First-principles data

HfZrGe2O8 in I-4, Sb substituting for Ge (site 2 of 2), 1 in 4
functional: DFT-PBEsol
net magnetic moment of the simulation cell (spin only): 0.905 Bohr magnetons
maximum spin magnetic moment on a single atom: 0.219 Bohr magnetons

HfWC, (11-20)-oriented slab, t ≈ 8 Å, outermost Hf atoms replaced with V
functional: DFT (LDA)
remark: doubtful
work function: 4.15 eV

tungsten molybdenum rhenium sulfide (WMo2ReS8) in Pmm2, orthorhombic, neutral interstitial hydrogen, supercell of 24 atoms
functional: PBE+D3(BJ)
largest displacement magnitude among host-lattice atoms: 0.088 Å

HfSiC<sub>2</sub> in P6<sub>3</sub>mc, #186
functional: DFT-PBEsol
remark: doubtful: it includes the strain energy of another functional's geometry
formation energy per atom: 0.01 eV atom⁻¹